Computed values

Task: estimate the RPBE on rescaled r2SCAN geometries result for a free-standing (10-10) nanofilm (thickness 0.7 nm) of ruthenium metal (space group #194) (atomic layers: 6, termination: Ru on both faces, cut 0.78 Å above the adjacent layer, top-face adsorbate: ordered H, 8.7 at./nm²) (remark: functionals differ widely on its moments).
Answer: maximum magnetic moment per atomic site 0.14 μB, lowest site magnetic moment (largest moment taken as positive) -0.02 μB and net total of the atom-resolved magnetic moments (7-atom cell) 0.13 μB

Q: What does r²SCAN give for a suspended 0.6 nm diameter [100]-oriented nanowire of cobalt disilicide (space group #225) (12-atom Co4Si8 repeat unit) (remark: partly reconstructed from the ideal cut; magnetic here, unlike the bulk, perhaps spuriously)?
A: The maximum magnetic moment per atomic site is 1.08 μB, the lowest site magnetic moment (largest moment taken as positive) is -0.03 μB and the net total of the atom-resolved magnetic moments (12-atom cell) is 1.81 μB.

Q: What does r²SCAN give for decohesion between adjacent (111) planes in ruthenium monoaluminide (space group #221) (cleavage between adjacent Ru and Al planes spaced 0.86 Å apart) (remark: r2SCAN probably overstates the clean faces' magnetism)?
A: The maximum atomic moment m_max in the large-separation limit of rigid cleavage is 1.27 μB.

Task: estimate the RPBE on rescaled r2SCAN geometries result for a free-standing (0001) nanofilm (thickness 0.22 nm) of osmium (space group #194) (1 monolayer) (remark: the relaxation wasn't fully converged; functionals differ widely on its moments).
Answer: maximum magnetic moment per atomic site 1.04 μB and net total of the atom-resolved magnetic moments (1-atom cell) 1.04 μB

Q: What does r²SCAN give for a free-standing (112) nanofilm (thickness 1.14 nm) of titanium trialuminide (space group #139) (D022 structure, 5 atomic layers) (remark: magnetic here, unlike the bulk, perhaps spuriously; functionals differ widely on its moments)?
A: The maximum magnetic moment per atomic site is 0.47 μB, the lowest site magnetic moment (largest moment taken as positive) is -0.06 μB and the net total of the atom-resolved magnetic moments (20-atom cell) is 0.82 μB.

Task: estimate the RPBE on rescaled r2SCAN geometries result for a free-standing (100) nanofilm (thickness 0.43 nm) of Mo3Al (space group #223) (3-layer slab, Al/Mo-terminated on both sides) (remark: functionals differ widely on its moments).
Answer: maximum magnetic moment per atomic site 0.00 μB

Q: What does RPBE on rescaled r2SCAN geometries give for a suspended 0.44 nm diameter [001]-oriented nanowire of tungsten silicide (space group #139) (9-atom W3Si6 repeat unit) (remark: partly reconstructed from the ideal cut)?
A: The maximum magnetic moment per atomic site is 0.49 μB, the lowest site magnetic moment (largest moment taken as positive) is -0.01 μB and the net total of the atom-resolved magnetic moments (9-atom cell) is 0.84 μB.

Task: estimate the PBEsol on rescaled r2SCAN geometries result for a free-standing 0.32 nm thick (001) film of RhSi (space group Pnma) (4 atomic layers, both faces Si-terminated and cut 0.93 Å above the next Rh layer) (remark: the relaxation wasn't fully converged; functionals differ widely on its moments).
Answer: maximum magnetic moment per atomic site 0.00 μB

Q: What does PBEsol on rescaled r2SCAN geometries give for a free-standing (111) nanofilm (thickness 1.1 nm) of metallic rhodium (space group #225) (number of atomic layers N = 5) (remark: functionals differ widely on its moments)?
A: The maximum magnetic moment per atomic site is 0.00 μB.

Task: estimate the r²SCAN result for a free-standing 1.24 nm thick (110) film of CoSi (space group P213) (24 atomic layers, both faces Si-terminated and cut 0.58 Å above the next Co/Si layer) (remark: magnetic here, unlike the bulk, perhaps spuriously; functionals differ widely on its moments).
Answer: maximum magnetic moment per atomic site 1.03 μB, lowest site magnetic moment (largest moment taken as positive) -0.06 μB and net total of the atom-resolved magnetic moments (32-atom cell) 5.06 μB

Task: estimate the r²SCAN result for a free-standing (100) nanofilm (thickness 1.17 nm) of niobium monophosphide (space group #109) (number of atomic layers N = 7) (remark: magnetic here, unlike the bulk, perhaps spuriously; functionals differ widely on its moments).
Answer: maximum magnetic moment per atomic site 0.52 μB, lowest site magnetic moment (largest moment taken as positive) -0.10 μB and net total of the atom-resolved magnetic moments (28-atom cell) 0.87 μB

Task: estimate the RPBE on rescaled r2SCAN geometries result for a free-standing (110) nanofilm (thickness 0.65 nm) of zirconium mononitride (space group #225) (number of atomic layers N = 4) (remark: functionals differ widely on its moments).
Answer: maximum magnetic moment per atomic site 0.26 μB, lowest site magnetic moment (largest moment taken as positive) -0.02 μB and net total of the atom-resolved magnetic moments (8-atom cell) 0.50 μB